Calculated properties

crystal & symmetry & case & method & result \\
\hline
TiNiCuIn & F-43m, #216 & - & DFT-r2SCAN & 5s-projected electron count per In site in the occupied bands 1.2; occupied In 5s band centre relative to E_F -6.83 eV; 5p-projected electron count per In site in the occupied bands 2.9; occupied In 5p band centre relative to E_F -3.32 eV \\
Sr5Al2Sn7 & C2/m, #12 & 119Sn Mössbauer spectroscopy & DFT-r2SCAN & ⟨δ⟩ relative to CaSnO3 or SnO2 2.11 mm/s \\
Cu3FeSe4 & Pmn21, #31 & - & DFT-r2SCAN & V/N 20.6 Å3/atom \\
LaY2Pt2AgIn3 & Amm2 & - & DFT-r2SCAN & (ρλ)_max (worst transport axis) 42.1 ×10⁻¹⁶ Ω m² \\